Simulation summary

CsRbSrSn2S4 (Cm, #8)
functional: HSE06 hybrid DFT
alloy formation enthalpy from the C2/m parent compounds Cs2SrSn2S4 and Rb2SrSn2S4: 1.899 meV atom⁻¹